Computed values

Formula & System & Method & Remark & Result \\
\hline
atomic N adsorbed on Co(0001), with a full layer of H in fcc hollows & coverage 1.19 per nm² & RPBE & at best metastable, as a reacted form is lower in r2SCAN+rVV10 & shortest N(adsorbate)-Co(surface) bond length 1.79 Å \\
N$_2$ adsorbed on the Al(CH$_3$)-precovered (5.5 nm⁻²), Al/Co-terminated CoAl(110) surface & 0.91 nm² cell & rev-vdW-DF2 & - & shortest adsorbate-to-substrate N–Co bond distance 1.77 Å; N-N bond length of the adsorbed species 1.13 Å \\